DFT results

| compound | symmetry | system | method | remark | result |
|---|---|---|---|---|---|
| Pb$_{2}$Sn$_{2}$SeTe$_{3}$ | C2/m | - | HSE06 | doubtful: it includes the strain energy of another functional's geometry | formation energy per atom -0.39 eV/atom |
| alpha″-Fe$_{8}$N | - | (101) facet, 12.4 Å slab | MEAM (force field) | - | surface energy per unit area 2.00 J/m^2 |
| Mg$_{2}$LaSi$_{2}$ | P4/mmm | Pb-for-Si substitution ($\mathrm{Pb_{Si}}$), sublattice concentration 1/16 | LDA | doubtful: it includes the strain energy of another functional's geometry | substitutional energy 0.64 eV |
| WC-type hafnium monosulfide | - | Br-for-S substitution ($\mathrm{Br_{S}}$), sublattice concentration 1/18 | r2SCAN | - | D(E) averaged from about 0.4 eV below to about 0.4 eV above E$_{F}$ 0.239 states/eV per atom |
| Co$_{3}$NiSi$_{2}$ | Pmn2$_{1}$ | neutral Co antisite on the Si site ($\mathrm{Co_{Si}}$) (next to 7 Co and 3 Ni), 24-site supercell | HSE06 | - | D(E) averaged from about 0.4 eV below to about 0.4 eV above E$_{F}$ 0.229 states/eV per atom; spin polarisation in the vicinity of the Fermi level 1.12 %; net spin magnetic moment per cell 18.33 Bohr magnetons; maximum local spin moment 2.279 Bohr magnetons |
| TeSe5 | C2 | (100) surface, 21.1 Å film | r2SCAN | - | VBM depth below vacuum 5.67 eV |
| In8Ga | I4/mmm | - | r2SCAN | doubtful | D(E) averaged from about 0.4 eV below to about 0.4 eV above E$_{F}$ 0.378 states/eV per atom |
| ordered SrSe$_{0.8}$Te$_{0.2}$ | I4/m | (100) facet, 14.9 Å slab | HSE06 | - | VBM depth below vacuum 4.92 eV |
| LaHBr$_{2}$ | P6$_{3}$/mmc | atomically thin sheet, thickness 1 layer | HSEsol | - | VBM depth below vacuum 7.85 eV |
| Li$_{3}$NdBi$_{2}$ | P-3m1 | (11-20) facet, 4.7 Å slab | PBEsol | - | D(E) averaged from about 0.2 eV below to about 0.2 eV above E$_{F}$ 1.047 states/eV per atom; spin polarisation in the vicinity of the Fermi level 82.93 % |
| PtNi$_{2}$Cu$_{3}$ | P3m1 | - | r2SCAN | doubtful | formation energy per atom 0.03 eV/atom |
| TiPt$_{4}$ | - | (001) surface slab, ≈14-Å-thick layer with the outermost Pt substituted by Ni, indices in the ordered crystal's lattice basis | OFR2 | - | D(E) averaged from about 0.2 eV below to about 0.2 eV above E$_{F}$ 0.913 states/eV per atom |